DFT results

With r2SCAN meta-GGA, we obtain for LaSc2Ge4 in #71 an Im ε_inter at ħω = 3 eV of 17 and an Im ε_inter at ħω = 5 eV of 10.
Calculations on MgMnGeO4 in #74 with r²SCAN+U yield a magnetic moment of 0.0 μ_B/atom.
Calculations on Sr2GeS4 in Pnma with r²SCAN+rVV10 yield a conduction-band density-of-states effective mass of 0.68 m_0, an electron effective density of states (Nc) at 300 K of 1.4e+19 cm⁻³, an E_CB2 − E_CB1 of 0.19 eV, an effective mass of holes of 0.94 m_0, a valence-band density-of-states effective mass of 1.6 m_0 and a N_V (300 K) of 4.9e+19 cm⁻³.
Calculations on Cs3MoS3 in #12 with r²SCAN+rVV10 yield an E(VB) − E(VB−1) of 0.00 eV.
Calculations on Mg4ZnTa3N8 in #166 with r2SCAN meta-GGA yield an elastic constant C11 of 442 GPa, an elastic constant C12 of 138 GPa, an elastic constant C13 of 88.8 GPa, an elastic constant C33 of 420 GPa, an elastic constant C44 of 123 GPa and an elastic constant C14 of 27.4 GPa.
Calculations on Na2BaFeV2O8 in C2/m with r²SCAN+U yield a pressure coefficient of the band gap dE_g/dP of -50.8 meV/GPa, a calculated ∂E_g/∂(ln V) of 4.01 eV, a calculated slope of the minimum direct gap vs. ln(V/V_0) of 3.62 eV, a d(log moment)/d(log volume) of -0.05 and a bulk modulus (K) of 78.9 GPa.
With r²SCAN+U+rVV10, we obtain for KCdCoCl5 in #15 a volume per atom of 26 Å^3/atom.
Calculations on CaNiCuAl in R3m with r2SCAN meta-GGA yield a formation energy of -0.3 eV per atom.
With r²SCAN+U, we obtain for Mg3FeSi2O8 in #14 an elastic constant C44 of 65.2 GPa, an elastic constant C55 of 68.4 GPa, an elastic constant C66 of 79.4 GPa, an elastic constant C15 of 0.9 GPa, an elastic constant C25 of -2.5 GPa and an elastic constant C35 of -3.4 GPa.
Calculations on SnSeS in #31 with r²SCAN+rVV10 yield a b-axis electron effective mass of 0.31 m_0, an electron effective mass along a of 0.41 m_0 and an electron effective mass along the c axis of 0.51 m_0.
With r2SCAN meta-GGA, we obtain for LaMgRh2Si2 in #164 a La 5d PDOS at E_F (states/eV/La atom) of 0.55, a La 4f PDOS at E_F (states/eV/La atom) of 0.11, a Rh 4d PDOS at E_F (states/eV/Rh atom) of 0.46 and a Si 3p PDOS at E_F (states/eV/Si atom) of 0.39.
Calculations on Ag2CuPS4 in #82 with r²SCAN+SOC yield a spin splitting of the valence band of 42 meV and a spin splitting of the conduction band of 0.00 meV.
Calculations on Ca2Mg3Ag in P63/mmc with r2SCAN meta-GGA yield a ρλ figure of merit along the worst transport axis of 15.9 ×10⁻¹⁶ Ω m².
Calculations on HfZr2N3 in P-3m1 with r2SCAN meta-GGA yield a free-carrier plasma frequency of 7.94 eV, a Fermi velocity v_F (rms) of 9.52 ×10⁵ m/s, an electrical resistivity times electron MFP of 7.80 ×10⁻¹⁶ Ω m², a lowest free-carrier plasma energy of 7.78 eV, a maximum Drude plasma frequency of 8.02 eV and a ρ_0λ along the best axis of 7.57 ×10⁻¹⁶ Ω m².
Calculations on Li2AgP4O12 in #2 with r2SCAN meta-GGA yield a ΔE to next VB (same spin) of 0.79 eV.
Calculations on HfNbRu2 in #123 with r2SCAN meta-GGA yield a formation energy of -0.5 eV per atom.